{"compound": "elementary step CHC* + * → C2* + H* on Pt(111)", "method": "harmonic transition-state theory on optB88-vdW//rev-vdW-DF2", "remark": "the same calculation in rev-vdW-DF2 missed its lab check on barriers", "200 °C forward rate constant, log10(k/s⁻¹)": -2.5, "300 °C forward rate constant, log10(k/s⁻¹)": 0.3, "400 °C forward rate constant, log10(k/s⁻¹)": 2.2, "log10 of the reverse reaction rate per site in s⁻¹ at unit coverages and 300 °C": 7.1}